First-principles data

- MgTaN2 (P4/mmm): rMS-RPBEl average volume per atom 10.3 A^3/atom
- ZrIrRhNi (Pmmm, orthorhombic): DFT-r2SCAN average volume per atom 14.6 A^3/atom
- NiAu (P4/nmm, tetragonal), at 8 GPa: DFT-r2SCAN average volume per atom 13.5 A^3/atom
- Pb4MgS5 (R-3m): DFT-PBEsol average volume per atom 24.1 A^3/atom
- Cs$_5$K$_3$S$_2$Se$_2$ (Cm, monoclinic), -2.4% uniaxial strain along [100]: DFT-r2SCAN average volume per atom 43.3 A^3/atom
- SrSnO2 (Pmmn): MACE-MPA-0 (machine-learned potential) average volume per atom 22.0 A^3/atom
- BaSrAlNbO6 (F-43m): vdW-DF3-opt1 average volume per atom 12.2 A^3/atom
- CsSbTe2 (R3m): DFT-PBEsol average volume per atom 38.2 A^3/atom
- Tl$_2$CdZnF$_6$ (Fm$\bar{3}$m, cubic): PET-MAD-S 1.6 (machine-learned potential) average volume per atom 15.4 A^3/atom
- Mo2RuCu (Cmmm): GAM average volume per atom 14.4 A^3/atom
- YMgPd6 (P4/mmm): DFT-r2SCAN average volume per atom 16.2 A^3/atom
- HfTaN (Pmn2$_1$, orthorhombic): MACE-MPA-0 (machine-learned potential) average volume per atom 14.4 A^3/atom